Calculations on Au$_5$In [R32, #155] with r²SCAN yield an E$_{form}$ of -0.1 eV per atom.
Calculations on La$_2$Ni$_4$SnAs$_3$ [P-4m2, #115] with r²SCAN yield an E$_{form}$ of -0.8 eV per atom.
With r2SCAN+rVV10, we obtain for Fr$_3$RhO$_3$ [P2$_1$/m, #11] an E$_{form}$ of -1.2 eV per atom.
With r²SCAN, we obtain for Sc$_4$RuRh$_3$ [Pmmm, #47] an E$_{form}$ of -1.0 eV per atom.